Calculated properties

With ωB97X-D3(BJ), we obtain for gaseous TiF3 a dipole moment of 0.01 D.

With rev-vdW-DF2, we obtain for gaseous Ta4Cl16F4 (from the crystal with space group I-4, 1 formula unit per primitive cell) a dipole moment of 0.03 D, a lowest harmonic wavenumber of 14 cm-1, a mean Ta-Cl bond length of 2.292 Å and a mean Ta-F bond length of 2.092 Å.

Calculations on a pair of neutral Ar and I atoms in vacuum (lowest electronic state found, positive if the I end is positive) with scalar-relativistic r2SCAN yield a dipole moment (0.6 Å apart) of -1.98 D, a dipole moment (0.7 Å apart) of 0.05 D, a dipole moment (0.8 Å apart) of -0.49 D, a dipole moment (0.9 Å apart) of -1.85 D, a dipole moment (1 Å apart) of -2.32 D and a dipole moment (1.1 Å apart) of -2.52 D.

Calculations on gaseous Al(NMe2) (name: (dimethylamido)aluminium) with ωB97M-V without VV10//ωB97X-D3(BJ) yield a dipole moment of 0.97 D.

Calculations on gaseous SeH (name: selenium monohydride) with ωB97M-V without VV10//ωB97X-D3(BJ) yield a dipole moment of 0.47 D.

With ωB97M-V without VV10//ωB97X-D3(BJ), we obtain for gaseous SnH2(OMe)2 (name: dihydridodimethoxotin) a dipole moment of 0.68 D.

With PBE0-D3(BJ), we obtain for gaseous Al(allyl)Cl2 a dipole moment of 2.66 D, a HOMO energy of -7.36 eV, a theoretical HOMO-LUMO gap of 6.17 eV, a zero-point energy of 192.5 kJ/mol, a standard entropy at 298 K of 382 J/(mol K) and a harmonic wavenumber of the strongest infrared band of 639 cm-1.

With ωB97M-V without VV10//ωB97X-D3(BJ), we obtain for gaseous CuCl(NH2) (name: amidochlorocopper) a dipole moment of 5.30 D.

Calculations on a pair of neutral Na and Zn atoms in vacuum (lowest electronic state found, positive if the Zn end is positive) with scalar-relativistic r2SCAN yield a dipole moment (2.8 Å apart) of -1.07 D.

Calculations on gaseous ScCp2(NMe2) with PBE0-D3(BJ) yield a dipole moment of 0.56 D, a HOMO energy of -5.54 eV, a theoretical HOMO-LUMO gap of 4.33 eV, a zero-point energy of 658.1 kJ/mol, a standard entropy at 298 K of 484 J/(mol K) and a harmonic wavenumber of the strongest infrared band of 2950 cm-1.

Calculations on gaseous SeMeF with PBE0-D3(BJ) yield a dipole moment of 2.47 D, a HOMO energy of -6.56 eV, a theoretical HOMO-LUMO gap of 4.91 eV, a zero-point energy of 102.1 kJ/mol, a standard entropy at 298 K of 292 J/(mol K) and a harmonic wavenumber of the strongest infrared band of 666 cm-1.

With scalar-relativistic r2SCAN, we obtain for a pair of neutral C and Sb atoms in vacuum (lowest electronic state found, positive if the Sb end is positive) a dipole moment (0.2 Å apart) of -0.82 D, a dipole moment (0.25 Å apart) of -0.94 D, a dipole moment (0.3 Å apart) of -1.27 D, a dipole moment (0.35 Å apart) of -1.93 D, a dipole moment (0.4 Å apart) of -3.03 D and a dipole moment (0.45 Å apart) of 3.37 D.

With PBE0-D3(BJ), we obtain for gaseous [Mg(OMe)2]2 a dipole moment of 0.13 D, a HOMO energy of -6.70 eV, a theoretical HOMO-LUMO gap of 5.74 eV, a zero-point energy of 439.2 kJ/mol, a standard entropy at 298 K of 591 J/(mol K) and a harmonic wavenumber of the strongest infrared band of 1276 cm-1.

With ωB97M-V without VV10//ωB97X-D3(BJ), we obtain for gaseous B(CH2Ph)Cl2 (name: (benzyl)dichloroborane) a dipole moment of 1.28 D.

With ωB97M-V without VV10//ωB97X-D3(BJ), we obtain for gaseous FeBr (name: iron monobromide) (remark: a ground state's spin is unsure) a dipole moment of 2.35 D.

Calculations on a pair of neutral Be and Ge atoms in vacuum (lowest electronic state found, positive if the Ge end is positive) with scalar-relativistic r2SCAN yield a dipole moment (0.35 Å apart) of -1.01 D, a dipole moment (0.4 Å apart) of -1.29 D, a dipole moment (0.45 Å apart) of -1.49 D, a dipole moment (0.5 Å apart) of -1.37 D, a dipole moment (0.6 Å apart) of -0.76 D and a dipole moment (0.7 Å apart) of -0.49 D.